DFT results

Q: What does HSE06@PBE give for 2H-silver gallium oxide?
A: The computed bandgap energy is 1.8 eV.
In experiments on AgGaO2 (β, cristobalite type), the band gap is 2.18 eV.

Task: estimate the optB86b-vdW result for NbZrO4 (niobium zirconium oxide) [P-4m2, no. 115].
Answer: cell volume per atom 11 A^3/atom

Task: estimate the PBEsol result for Sc2AlGaO6 [R3] (-1.2% biaxial strain in the (0001) plane).
Answer: ε_⊥ (normal to the (0001) plane) 1.060 %

Task: estimate the PET-OMat-S (machine-learned potential) result for Fe2CoNi [P4/mmm] (-2.25% uniaxial strain along [100]).
Answer: strain energy E_s 1.465 meV atom⁻¹ and axial stress under uniaxial loading (tensile positive) -1.465 GPa